The (100) facet of tetragonal RaAgPoF (space group P4/nmm) (9.4 Å thick film) was studied in r2SCAN, where its surface energy γ equals 0.35 J m-2. Within SevenNet-0 (machine-learned potential), the (101) facet of tetragonal Ti₃WCo₂ (space group P4/mmm) (11.5 Å thick film) is found to have a surface energy γ of 2.34 J m-2. The (110) facet of cubic MgRhCuSn (space group F4̄3m) (4.4 Å thick film) was studied in r2SCAN, where its surface energy γ equals 0.96 J m-2. The (001) facet of monoclinic Y₂Zr₂N₃ (space group C2/m) (11.1 Å thick film) was studied in HSE06 (remark: doubtful: it includes the strain energy of another functional's geometry), where its surface energy γ equals 1.81 J m-2. The (10-10) surface of Mg2PdGa3 (space group P63/mmc) (9.0 Å film) was studied in r2SCAN+D3(BJ) (remark: doubtful: it includes the strain energy of another functional's geometry), where its surface energy γ equals 1.00 J m-2. Within MACE-MPA-0 (machine-learned potential), the (111) facet of cubic MnIr₃ (space group Pm3̄m) (6.5 Å thick film) is found to have a surface energy γ of 2.33 J m-2. The (001) facet of orthorhombic YIrGa (space group Pnma) (15.4 Å thick film) was studied in r2SCAN, where its surface energy γ equals 1.57 J m-2. The (110) surface of MnRh2Al (space group Fm-3m) (8.4 Å film) was studied in LDA (remark: doubtful: it includes the strain energy of another functional's geometry), where its surface energy γ equals 2.63 J m-2. Within PBEsol, the (101) facet of θ-Al₂Cu (5.6 Å thick film) is found to have a surface energy γ of 1.31 J m-2. The (110) facet of half-Heusler TiRhSb (6.4 Å thick film) was studied in r2SCAN, where its surface energy γ equals 1.71 J m-2. The (100) facet of monoclinic CoNi₄Cu₅ (space group C2/m) (12.4 Å thick film) was studied in MACE-MPA-0 (machine-learned potential), where its surface energy γ equals 1.90 J m-2. The (112̄0) facet of rhombohedral Sc₄Pt₂CuZn (space group R3̄m) (9.2 Å thick film) was studied in HISS (remark: doubtful: it includes the strain energy of another functional's geometry), where its surface energy γ equals 1.38 J m-2.